{"formula": "bare MgO(100)", "case": "surface Mg atom (bonded to 5 O, and to Cl of the adsorbate; level with the adsorbate-free surface's top heavy atom; one of 4 alike) beside intact adsorbed HfCl4, coverage 0.71 per nm²", "xc": "HSE06 ΔSCF on r2SCAN+rVV10 geometries", "remark": "its lab check passed, but had no case like this; a bond of the surface opens", "core-level Mg 2p3/2 binding-energy shift (relative to the substrate's own line) [eV]": 0.92}